Calculated properties

Q: What does DFT-PBEsol give for HfTiO4 (Pmma) (2 + 2 superlattice)?
A: The mean distance from Hf to its 6 nearest neighbours is 2.063 Å.

Task: estimate the DFT-r2SCAN result for monoclinic ordered Hf0.5Ti0.5Si0.5Ge0.5 (Pm).
Answer: mean distance from Hf to its 6 nearest neighbours 2.730 Å

Q: What does DFT-PBE give for CsLaHfZrO6 (Amm2) (2 + 2 superlattice)?
A: The mean distance from Hf to its 6 nearest neighbours is 2.115 Å.